amorphous SiO2 with 4.1 OH per nm², reaction O-H* + HfCp2Cl2 → O-Hf(C5H5)2Cl* + HCl (HfCp2Cl2 = dichlorobis(cyclopentadienyl)hafnium) at a full inhibitor layer of bis(dimethylamino)dimethylsilane (bound by SiMe2(NMe2)2 + H* → SiC4H12N* + C2H7N; 2.1 per nm²), 1.45 nm² cell by r2SCAN+rVV10 (remark: not checked against measurements; an unconfirmed saddle; one patch of a glass that a learned potential made; the slab has a lower form) -> transition-state energy (relative to the separated reactants) 0.83 eV, activation barrier (from the adsorbed state) 1.69 eV, shift of the transition-state energy by the inhibitor (inhibited less uninhibited surface, each at its best site) 1.27 eV